Computed values

Q: What does r²SCAN+rVV10 give for a gain peak (mostly the O-H stretch of OH bonded to Si) in the infrared difference spectrum (after less before, reacting groups only, field normal to the surface, 20 cm-1 line width) of the step O-H* + SiH3(NiPr2) → O-SiH3* + HNiPr2 on a-SiO2 terminated by OH at an areal density of 4.1 nm⁻² (slab model with a cell area of 1.5 nm²) (remark: such values missed their lab check in r2SCAN+rVV10; one small patch, and a learned potential made the glass; the product may have lower forms)?
A: The harmonic wavenumber is 3753 1/cm.

Q: What does r²SCAN+rVV10 give for a loss peak (mostly the Si-H stretch of SiH bonded to Ge and two Si) in the infrared difference spectrum (after less before, reacting groups only, field normal to the surface, 20 cm-1 line width) of the step Si2H6(g) → Si2H5* + H* (at two bonded surface atoms (bare Ge and bare Ge)) on otherwise H-saturated Si(110) surface (slab model with a cell area of 1.3 nm²) (remark: the product may have lower forms)?
A: The harmonic wavenumber is 2128 1/cm.